Relaxed structures from a DFT study of the gas-phase ligand exchange SnCl2 + SiF4 → SnClF + SiClF3

They can include metastable forms and fragments. Learned potentials proposed many of the starting structures.

An intermediate (2 Cl, 4 F, 1 Si and 1 Sn atoms, singlet), relaxed in ωB97X-D3(BJ):
8
pbc="F F F"
Sn -0.459 1.979 1.375
Cl 0.617 0.783 3.066
Cl -1.65 -0.153 0.456
F 0.668 0.99 -0.175
Si 0.063 -0.571 -0.861
F 1.369 -1.249 -0.275
F -0.698 -1.916 -1.303
F 0.09 0.135 -2.283
